Computed values

Compound  Space group  Case  Method  Result
Ti3PtC  R-3c  -  r²SCAN  field gradient Vzz (Pt) -10.9 ×10²¹ V/m²; field gradient's asymmetry (Pt) 0.00
LaNiIO6  P312, no. 149  -  r²SCAN  rms displacement along one axis at 0 K (La) 0.035 Å; rms displacement along one axis at 0 K (Ni) 0.040 Å; rms displacement along one axis at 0 K (I) 0.029 Å; rms displacement along one axis at 0 K (O) 0.057 Å
Zr6FeZn  I4/mmm, no. 139  -  r2SCAN with spin–orbit coupling  orbital moments (spins along c, Fe) 0.036 μB; orbital moments (spins along a, Fe) 0.039 μB
Y2PtGa10  I4/mmm, no. 139  -  r²SCAN  field gradient Vzz (Pt) 8.18 ×10²¹ V/m²; field gradient's asymmetry (Pt) 0.00
VFePd14  P4/mmm, no. 123  -  r²SCAN  volume 15 Å³/atom
Mg6IrCu5  Cmmm, no. 65  193Ir Mössbauer spectrum  r²SCAN  quadrupole splitting (Ir) 0.59 mm/s; field gradient Vzz (Ir) 3.83 ×10²¹ V/m²; field gradient's asymmetry (Ir) 0.01
Na3LiMn2O6  C2/m, no. 12  -  r2SCAN with spin–orbit coupling  orbital moments (spins along [0.29 0 1], Mn) -0.013 μB; orbital moments (spins along a, Mn) -0.014 μB
La2Ti2O5Se2  C2/m, no. 12  -  r²SCAN  rms displacement at 298 K (La, a) 0.066 Å; rms displacement at 298 K (La, b) 0.066 Å; rms displacement at 298 K (La, c) 0.092 Å; rms displacement at 298 K (Ti, a) 0.073 Å; rms displacement at 298 K (Ti, b) 0.082 Å; rms displacement at 298 K (Ti, c) 0.072 Å